First-principles data

RuPtNi2Al4 in P4mm, (110) surface, 6.4 Å film by PBEsol -> near-Fermi-level density of states (DOS, window half-width ≈ 0.2 eV) 0.458 states/eV per atom
rhombohedral CoNiCu2 in R3m, (11-20) surface, d_slab = 5.0 Å by PBEsol -> near-Fermi-level density of states (DOS, window half-width ≈ 0.2 eV) 0.999 states/eV per atom, spin polarisation of the electronic states near the Fermi level -61.19 %, largest local magnetic moment (spin contribution) 1.881 μB
La2Pd6P, slab model of the (0001) surface, approximately 11 Å thick, indexed in the unit cell of the ordered structure by TASK -> near-Fermi-level density of states (DOS, window half-width ≈ 0.2 eV) 0.323 states/eV per atom
Ta2ReS5Se in Cm, sheet, 1 layer by rMGGAC -> near-Fermi-level density of states (DOS, window half-width ≈ 0.2 eV) 0.401 states/eV per atom
IrCo2Al4 in R-3m, (0001) surface, 19.4 Å film by TM -> near-Fermi-level density of states (DOS, window half-width ≈ 0.2 eV) 0.617 states/eV per atom
trigonal TaWMo2P4 in P3m1, (11-20) surface, d_slab = 8.1 Å by r2SCAN+SOC -> near-Fermi-level density of states (DOS, window half-width ≈ 0.2 eV) 0.733 states/eV per atom
trigonal La6Co2Pd in P-31m by HSE06 -> near-Fermi-level density of states (DOS, window half-width ≈ 0.2 eV) 0.756 states/eV per atom
rhombohedral Au3Sb2 in R-3m, (11-20) surface, d_slab = 7.9 Å by rev-vdW-DF2 -> near-Fermi-level density of states (DOS, window half-width ≈ 0.2 eV) 0.541 states/eV per atom